DFT results

formula; symmetry; case; method; remark; result
orthorhombic Fe2ScCP; Cmcm; -; r²SCAN; -; "unit cell dimension a 3.486 Å; unit-cell parameter b 10.19 Å; lattice constant c 6.472 Å"
trigonal CoFe5(11-20) surface; P-3m1; 4.0 Å thick; vdW-DF2; -; calculated E_gap 0.0 eV
trigonal In3AgAuPtY3; P3; Y_i^{0}, 27-atom supercell; GGA-PBEsol; -; density of states within about 0.4 eV of the Fermi energy 0.452 states/eV per atom
trigonal Bi2NdLi3(10-10) surface; P-3m1; 4.0 Å thick; r²SCAN; -; surface energy γ 0.8 J/m^2
Ba2Zn2O2SeTe; P3m1; (11-20) surface, 6.3 Å film; r²SCAN; -; calculated minimum direct band gap 2.624 eV
trigonal In2AuPd(10-10) surface; P-3m1; 7.3 Å thick; HSE; -; workfunction 3.8 eV
rhombohedral AlIn3Sc4N8; R3m; Hf_Sc (site 1 of 4), doped with 8.33% hafnium; r²SCAN; -; "unit cell dimension a 3.199 Å; lattice constant c 62.25 Å; average bond length at the dopant site (6 nearest neighbors) 2.203 Å; change in cell volume per atom 0.335 %"
tetragonal NiLaSb2; P4/nmm; Sb_i^{0}, 32-atom supercell; HSE; -; density of states within about 0.4 eV of the Fermi energy 0.348 states/eV per atom
trigonal NiTa2S4; P-3m1; -; rVV10; -; net magnetization 0.1 Bohr magnetons per atom
trigonal Zn4CdMgS6; P3m1; H_i^{0}, 36-atom supercell; mBEEF; doubtful: the moment doesn't fit the electron count, so bands are partly filled on this k-mesh; "total spin magnetic moment of the cell 0.875 μB; largest atomic spin magnetic moment 0.193 μB"
monoclinic Ga5P2As2Sb(100) surface; C2; 17.9 Å thick; MACE-MPA-0+D3(BJ) (machine-learned potential); -; surface energy γ 1.1 J/m^2
BaMgBiH; P4/nmm; (100) surface, 4.7 Å film; r²SCAN; -; valence band maximum below the vacuum level 3.2 eV